crystal  space group  system  theory  remark  result
Pt₂MoSiGe₂  Pmc2₁, No. 26  neutral carbon interstitial defect, 24-atom cell, from the pure elements  r2SCAN  -  formation energy E_f 2.28 eV
ZrY₂CaO₆  R3, No. 146  titanium replacing yttrium (site 2 of 2), 1 in 8  r2SCAN  -  calculated maximum gap around the Fermi energy 3.270 eV; calculated E_LUMO − E_HOMO 0.775 eV
WMoGe2  P-6m2  (11-20) surface, 11.1 Å film  optB88-vdW  doubtful: it includes the strain energy of another functional's geometry  surface energy γ 1.99 J m-2
Al₂PAs (112̄0) surface  R3̄m, No. 166  3.6 Å film  PET-OMAD-S (machine-learned potential)  -  surface energy γ 0.63 J m-2
half-Heusler IrHfSb  -  niobium replacing hafnium, 1 in 16  PET-OMat-S (machine-learned potential)  -  ΔE_sub 1.32 eV
ZnAg₂F₅ (110) surface  Cmcm, No. 63  8.0 Å film  PBEsol  -  calculated VBM–CBM gap 0.00 eV
K2TiFeO6  P4mm  neutral O vacancy (next to 1 Fe), 40-atom cell, from the pure elements  r2SCAN  doubtful  formation energy E_f 1.01 eV
rhombohedral bismuth ferrite  R3c, No. 161  potassium replacing bismuth, 1 in 8  r2SCAN  -  total spin magnetic moment of the cell 2 μ_B; largest single-site spin moment (m_max) 3.753 μ_B
Co₂Rh (001) surface  P4/nmm, No. 129  10.4 Å film  LDA  -  N(E) within ~0.2 eV of E_F 1.710 states/eV per atom; spin polarization around the Fermi energy -26.95 %; largest single-site spin moment (m_max) 1.615 μ_B
Ga₂In₂Ca₄PN₃  I4mm, No. 107  -  r2SCAN  -  mixing enthalpy with respect to P4mm Ca₂InGaN₂ and P4mm Ca₂InGaP₂ 70.20 meV/atom
PbRb₂Te₂  Ibam, No. 72  neutral lead vacancy, 30-atom cell, from the pure elements  SCAN+rVV10  doubtful: it includes the strain energy of another functional's geometry  formation energy E_f 0.96 eV
Cu₅Ag₂Ni  Pmmm, No. 47  zinc replacing copper (next to 2 Ag and 10 Cu), 1 in 20  r2SCAN+rVV10  -  N(E) within ~0.4 eV of E_F 0.402 states/eV per atom
In₄MgSr₅  -  film with its surfaces parallel to the (110) planes, about 9 Å thick, with Al for the outermost In  PBEsol  -  workfunction 3.17 eV
Al₂InNAs₂  I4̄m2, No. 119  -  LDA  -  calculated E_LUMO − E_HOMO 0.000 eV
WPuC₂  Pnma, No. 62  neutral plutonium vacancy, 32-atom cell  PBEsol  doubtful: differences from other cells or methods may come from unequal k-meshes, smearings or other settings  largest single-site spin moment (m_max) 3.633 μ_B
AgAlO2  Pna21  Ni substituting for Al, 1 in 8  WC  -  total spin magnetic moment of the cell 3 μ_B; largest single-site spin moment (m_max) 1.835 μ_B
Ni₃Pt₄  R3, No. 146  neutral platinum vacancy (site 1 of 2), 28-atom cell  PBEsol+DMFT  -  largest paramagnetic-state d-shell local moment at long times 0.455 μ_B; max. d-shell μ_inst 1.065 μ_B
AuAgBa₂As₂  P6̄m2, No. 187  neutral silver vacancy, 24-atom cell  PBEsol  -  N(E) within ~0.4 eV of E_F 0.226 states/eV per atom
Y₄MgTe₅  I4/m, No. 87  neutral boron interstitial defect, 30-atom cell  v2-sregTM  -  N(E) within ~0.4 eV of E_F 0.439 states/eV per atom
CaCoSb2  -  (101) film, about 8 Å thick (on the ordered crystal's own axes), with Bi for the outermost Sb  r2SCAN  -  N(E) within ~0.2 eV of E_F 0.483 states/eV per atom; spin polarization around the Fermi energy -1.96 %; largest single-site spin moment (m_max) 1.348 μ_B
Bi₃In₃Se₈  R3̄m, No. 166  silicon replacing bismuth, 1 in 6  BEEF-vdW  -  N(E) within ~0.4 eV of E_F 0.224 states/eV per atom
Y₈CGe₃Te₄  R3̄m, No. 166  arsenic replacing germanium, 1 in 6  r2SCAN+rVV10  -  calculated E_LUMO − E_HOMO 0.000 eV
TiSiC₂  P3m1, No. 156  aluminum replacing silicon, 1 in 9  r2SCAN  -  ΔE_sub 1.03 eV
CuTa (100) surface  P4/nmm, No. 129  11.1 Å film  HSE03  -  workfunction 4.21 eV